Computed values

When willemite-II trisilicon tetranitride is calculated with vdW-DF-C09, the energy relative to the P31c phase is 56.87 meV/atom.
We ran PET-OMat-S (machine-learned potential) on ordered Ga0.5Al0.5Bi (R3m, #160) and found that its volume is 33.8 A^3/atom.
When a sheet of MoO2Br2 (-0.5% biaxial strain in its plane) is calculated with PBEsol, the calculated bandgap energy is 1.27 eV.
When Sn2CGe (R3m, #160) is calculated with PBE, the ΔH_f is 0.64 eV/atom.
We ran PBE on BiSe3 (P4/mmm, #123) and found that its calculated bandgap energy is 0.00 eV.
When a two-dimensional structure of ordered Sn0.25Ge0.75Se (biaxial in-plane strain ε = +1.6%) is calculated with PBE+SOC (remark: doubtful), the E_vac − E_CBM is 3.40 eV.
We ran LDA on S (elemental sulfur) (P3121, #152) (remark: doubtful: it relaxed to a cell whose proportions differ from the given one's by over 8%) and found that its bulk modulus B is 24 GPa. When S (orthorhombic, Fddd) is measured, the bulk modulus is 7.7 GPa.
When ScAlGa2N4 (Pm) is calculated with PET-OMat-S (machine-learned potential), the bulk modulus B is 161 GPa.